First-principles data

rev-vdW-DF2 run on Al(N(CH3)2)2(iPr-amd) adsorbed on Al/Cu-terminated η2-CuAl(001) (axes b < c < a), iPr-amd: N,N'-diisopropylacetamidinate finished: longest C-N bond length in the adsorbate = 1.49 Å
rev-vdW-DF2 run on Al(N,N'-diisopropylacetamidinate)(C2H5) adsorbed on Al-terminated NiAl(100), iPr-amd: N,N'-diisopropylacetamidinate finished: longest C-N bond length in the adsorbate = 1.57 Å